Q: What does DFT (r2SCAN) give for MgSn₃ (Pm-3m)?
A: The density is 6.224 g/cm³, the mean distance to the nearest neighbour is 3.298 Å, the lattice constant a is 4.665 Å and the mean distance from the Sn site to its 12 nearest neighbours is 3.298 Å.

Q: What does DFT (r2SCAN) give for YPtP₂ (I-4m2)?
A: The density is 7.737 g/cm³, the mean distance to the nearest neighbour is 2.445 Å, the lattice constant a is 3.924 Å, the lattice constant c is 9.646 Å and the mean distance from the Pt site to its 4 nearest neighbours is 2.355 Å.

Task: estimate the hybrid DFT (HSE06) result for AlGaCO (Pmm2).
Answer: density 4.457 g/cm³, mean distance to the nearest neighbour 1.917 Å, mean distance from Al to its 4 nearest neighbours 1.933 Å and mean distance from Ga to its 4 nearest neighbours 2.003 Å

Q: What does DFT (r2SCAN) give for Nb3MoW (Cmcm)?
A: The density is 10.91 g/cm³, the mean distance to the nearest neighbour is 2.776 Å, the lattice constant a is 4.573 Å, the lattice constant b is 16.25 Å, the lattice constant c is 4.573 Å and the mean distance from Mo to its 8 nearest neighbours is 2.788 Å.

Task: estimate the DFT (r2SCAN) result for ordered CuGa₂AsSe₀.₅S₁.₅ (C2).
Answer: density 4.936 g/cm³, mean distance to the nearest neighbour 2.341 Å, lattice constant a 5.474 Å, lattice constant b 16.41 Å, lattice constant c 5.475 Å and β of the conventional cell 90.19 °

Q: What does DFT (r2SCAN) give for Ti₃NbCN₃ (Pmm2)?
A: The density is 6.044 g/cm³, the mean distance to the nearest neighbour is 2.127 Å, the lattice constant a is 3.040 Å, the lattice constant b is 4.293 Å, the lattice constant c is 6.116 Å and the mean distance from the Nb site to its 6 nearest neighbours is 2.176 Å.

Q: What does DFT (r2SCAN) give for Mn2BiS (R-3m)?
A: The density is 7.004 g/cm³, the mean distance to the nearest neighbour is 2.685 Å, the lattice constant a is 3.776 Å, the lattice constant c is 20.22 Å and the mean distance from the Mn site to its 3 nearest neighbours is 2.607 Å.

Task: estimate the DFT (r2SCAN) result for Al₃AsSb₂ (P-3m1).
Answer: density 5.101 g/cm³, mean distance to the nearest neighbour 2.741 Å, lattice constant a 3.867 Å, lattice constant c 10.04 Å and mean distance from the Al site to its 6 nearest neighbours 2.794 Å

Task: estimate the HSE06+D3 result for Ba₂SCl₂ (P-3m1).
Answer: density 3.883 g/cm³, mean distance to the nearest neighbour 3.090 Å, lattice constant a 4.815 Å, lattice constant c 8.044 Å and mean distance from the Ba site to its 6 nearest neighbours 3.159 Å

Q: What does DFT (r2SCAN) give for Ta₂TiMo₉ (Immm)?
A: The density is 11.04 g/cm³, the mean distance to the nearest neighbour is 2.720 Å, the lattice constant a is 4.475 Å, the lattice constant b is 8.990 Å, the lattice constant c is 9.518 Å and the mean distance from Ti to its 14 nearest neighbours is 2.924 Å.

Task: estimate the DFT (r2SCAN) result for Ga4Al3N3Sb4 (R3m).
Answer: density 5.167 g/cm³, mean distance to the nearest neighbour 2.197 Å, lattice constant a 3.793 Å, lattice constant c 68.76 Å and mean distance from the N site to its 4 nearest neighbours 2.145 Å

Task: estimate the DFT (r2SCAN) result for Ba₂LaSbO₆ (R-3).
Answer: density 6.486 g/cm³, mean distance to the nearest neighbour 2.192 Å, lattice constant a 6.140 Å, lattice constant c 14.85 Å and mean distance from the Sb site to its 6 nearest neighbours 1.999 Å